{"compound": "RhSeSO8", "space_group": "No. 8", "method": "rev-vdW-DF2", "reflectance at 589 nm [%]": 15.15, "refractive index at 589 nm": 2.245, "absorption index k at 589 nm": 0.231, "refractive index at 193 nm": 1.455, "absorption index k at 193 nm": 0.724}
{"compound": "LaNi2AsN", "space_group": "No. 63", "system": "+3% shear strain between [001] and [010]", "method": "DFT (PBEsol)", "reflectance at 589 nm [%]": 44.10, "refractive index at 589 nm": 2.542, "absorption index k at 589 nm": 2.376, "refractive index at 193 nm": 2.171, "absorption index k at 193 nm": 1.563}